PBEsol run on SnCdSeTe [Cm], in the SnGeSeTe lattice finished: mean nearest-neighbour distance = 2.889 angstrom, mean bond length between the Cd site and its 6 nearest neighbours = 2.928 angstrom
PBEsol run on Mo3Al [Fm-3m], in the Cu3Al lattice finished: mean nearest-neighbour distance = 2.506 angstrom, mean bond length between the Mo site and its 8 nearest neighbours = 2.506 angstrom
PBE run on AlAsO4 [P3221], on the lattice of AlPO4 finished: mean nearest-neighbour distance = 1.721 angstrom, mean bond length between the As site and its 4 nearest neighbours = 1.713 angstrom
PBEsol run on zinc-blende beryllium selenide [F-43m], under +3% shear between [110] and [001] finished: mean nearest-neighbour distance = 2.207 angstrom, minimum first-shell distance around Be = 2.207 angstrom, maximum distance from Be to its first-shell neighbors = 2.240 angstrom
PBE run on MoS2 (molybdenum(IV) sulfide), ultrathin sheet, uniaxially strained in-plane by +1.6%, normal to a shortest lattice vector finished: mean nearest-neighbour distance = 2.413 angstrom, thickness excluding van der Waals radii = 3.114 angstrom, minimum first-shell distance around Mo = 2.413 angstrom, maximum distance from Mo to its first-shell neighbors = 2.427 angstrom, lateral strain ε_lat (in-plane) = -0.376 %
PBE run on RuCrN2 [P3m1], in the RuWN2 lattice finished: mean nearest-neighbour distance = 1.954 angstrom, mean bond length between the Cr site and its 4 nearest neighbours = 1.905 angstrom
r2SCAN run on Mg3Bi [Pm-3m], in the Mg3Sb lattice finished: mean nearest-neighbour distance = 3.162 angstrom, mean bond length between the Bi site and its 12 nearest neighbours = 3.162 angstrom
PBE run on YIn2Ga9N12 [P1], +3% biaxial strain in the (010) plane, other dimensions held finished: mean nearest-neighbour distance = 2.023 angstrom, minimum first-shell distance around In = 2.141 angstrom, maximum distance from In to its first-shell neighbors = 2.240 angstrom
PBEsol run on Ge5Si3 [Cm], +4.5% uniaxial strain along [100], other dimensions held finished: mean nearest-neighbour distance = 2.431 angstrom, minimum first-shell distance around Si = 2.401 angstrom, maximum distance from Si to its first-shell neighbors = 2.486 angstrom
PBE run on LiCo6P4 [P-6m2], (10-10) plane strained biaxially by +4.5%, remaining dimensions unchanged finished: mean nearest-neighbour distance = 2.303 angstrom, minimum first-shell distance around P = 2.205 angstrom, maximum distance from P to its first-shell neighbors = 2.404 angstrom
PBE run on Zn2InGaO5 [P63/mmc], (0001) plane strained biaxially by +4.5%, remaining dimensions unchanged finished: mean nearest-neighbour distance = 2.048 angstrom, minimum first-shell distance around Zn = 2.036 angstrom, maximum distance from Zn to its first-shell neighbors = 2.102 angstrom
PBEsol run on Pb2LaNbO6 [Fm-3m], in the Ba2LaNbO6 lattice finished: mean nearest-neighbour distance = 2.235 angstrom, mean bond length between the Pb site and its 12 nearest neighbours = 3.060 angstrom
PBEsol run on SbFeSe3 [R3], ε = +1.6% along [11-20], all other strain components zero finished: mean nearest-neighbour distance = 2.490 angstrom, minimum first-shell distance around Se = 2.421 angstrom, maximum distance from Se to its first-shell neighbors = 2.888 angstrom
PBE run on NbO2, sheet finished: mean nearest-neighbour distance = 2.082 angstrom, thickness excluding van der Waals radii = 2.354 angstrom, cell parameter a = 2.976 angstrom, mean bond length between the O site and its 3 nearest neighbours = 2.082 angstrom
PBEsol run on Sr4PtO6 [R-3c], ε = +2% along [1-100], all other strain components zero finished: mean nearest-neighbour distance = 2.244 angstrom, minimum first-shell distance around Sr = 2.454 angstrom, maximum distance from Sr to its first-shell neighbors = 2.819 angstrom
r2SCAN run on AlGa2P3 [P3m1], on the lattice of AlGa2As3 finished: mean nearest-neighbour distance = 2.454 angstrom, mean bond length between the P site and its 4 nearest neighbours = 2.456 angstrom